Computed values

Crystal; Space group; Case; Method; Remark; Result; experiment
InBS3; P21/c, no. 14; -; r²SCAN+rVV10; -; "crystallographic density Dx 3.57 g/cc; E_compound − E_competing phases 257 meV/atom; atomization energy per atom 4.00 eV/atom"; -
PtVO2; C2/m; -; r²SCAN+U; -; "crystallographic density Dx 10.14 g/cc; E_compound − E_competing phases 150 meV/atom; DOS at EF 0.11 per eV per atom"; -
Cu3MgAl2O6; C2/m, no. 12; u: 9.3, double counting: fixed, bands: pbesol, kelvin: 600; PBEsol+DMFT at 600 K with U = 9.3 eV and a fixed double counting; -; magnetic-ion contribution to the states at the poorer edge of the DMFT gap (0 if there is no gap or a wide band sets it) 0.00 %; -
MgFe2Ir4Al; P4mm; -; r2SCAN meta-GGA; -; "shear modulus μ 118 GPa; Young's modulus of elasticity 300 GPa"; -
Mn2ZnSi3; Amm2, no. 38; -; r2SCAN meta-GGA; -; "shear modulus μ 153 GPa; Young's modulus of elasticity 367 GPa"; -
wurtzite MnO; -; -; r²SCAN+U; -; "maximum magnetic moment on an individual atom 4.01 μB; μ_0M_s 0.00 T; E(lowest non-FM order) − E(FM) -138.6 meV per magnetic atom"; MnO (Fm-3m): ordered moment 5 μB (for Mn, neutron diffraction)
Fe3CrC2O4F12; Cm, no. 8; -; r²SCAN+rVV10; -; "maximum magnetic moment on an individual atom 4.01 μB; μ_0M_s 0.08 T; E(lowest non-FM order) − E(FM) -75 meV per magnetic atom"; -
Ca4SnO5; P4/n, no. 85; -; r2SCAN meta-GGA; -; ΔEf -2.76 eV/atom; -
MgFeInO4; P2/m, no. 10; -; r²SCAN+U; -; net magnetization 0.00 Bohr magnetons per atom; -
RhSCl; F-43m, no. 216; -; HSE06 hybrid DFT; -; calculated smallest direct band-gap energy Eg,dir 2.23 eV; -
Lu2CoRu3 (10-11); R-3m, no. 166; -; r2SCAN meta-GGA; -; specific surface energy 2.19 J/m2; -
CuAuGeSe3; P21/c, no. 14; -; r²SCAN+rVV10; -; calculated smallest direct band-gap energy Eg,dir 1.07 eV; -
Tl4ScOsO4F4; Cmmm, no. 65; -; r²SCAN+rVV10; -; net magnetization 0.00 Bohr magnetons per atom; -
Ga2Te; P-3m1, no. 164; -; r²SCAN+rVV10; -; "crystallographic density Dx 6.26 g/cc; E_compound − E_competing phases 175 meV/atom; atomization energy per atom 2.96 eV/atom; DOS at EF 0.28 per eV per atom"; -
VPt2Al3; P-3m1, no. 164; -; r2SCAN meta-GGA; the magnetic order is undecided; "maximum magnetic moment on an individual atom 2.14 μB; μ_0M_s 0.00 T; magnitude of the spin polarization at the Fermi level 0.00 %; E(lowest non-FM order) − E(FM) -28 meV per magnetic atom"; -
Sb4As2Te3; P3m1, no. 156; -; r²SCAN+rVV10; -; calculated VBM–CBM gap 0.00 eV; -
InVO3; I212121, no. 24; -; r²SCAN+U; the magnetic order is undecided; net magnetization 0.40 Bohr magnetons per atom; -
Ni7O8; C2/m, no. 12; -; r²SCAN+U; -; "maximum magnetic moment on an individual atom 1.66 μB; μ_0M_s 0.00 T; E(lowest non-FM order) − E(FM) -50.6 meV per magnetic atom"; -
Zr4Fe7Co; P-3m1; -; r2SCAN meta-GGA; -; ΔEf -0.21 eV/atom; -
In2AlO4; R-3m, no. 166; -; r2SCAN meta-GGA; -; net magnetization 0.00 Bohr magnetons per atom; -
Fe2Ru2CuGa7; C2, no. 5; double counting: fixed, bands: r2scan, kelvin: 600; r²SCAN+DMFT at 600 K with a fixed double counting, paramagnetic; -; "DMFT-calculated electronic gap of the paramagnet 0.0 eV; max. long-lived local moment mz (DMFT, PM phase) 1.00 μB; highest DMFT-calculated instantaneous local moment along the quantization axis 1.98 μB"; -
FeSe; I-4m2, no. 119; -; r²SCAN+rVV10; -; ΔEf -0.25 eV/atom; FeSe (P4/nmm): formation enthalpy -69 kJ/mol (298 K)
LaThCo4B4; Cmmm, no. 65; -; r²SCAN+DMFT at 600 K with a fixed double counting, paramagnetic; -; "DMFT-calculated electronic gap of the paramagnet 0.0 eV; mass enhancement m*/m from DFT+DMFT 1.11; Sommerfeld parameter γ per f.u. in dynamical mean-field theory (DMFT) 8.1 mJ/(mol K²); highest DMFT-calculated instantaneous local moment along the quantization axis 1.39 μB; max. long-lived local moment mz (DMFT, PM phase) 0.04 μB"; -
Na3SbTeSe3; R3m, no. 160; -; r²SCAN+rVV10; -; V/N 27.3 Å3/atom; -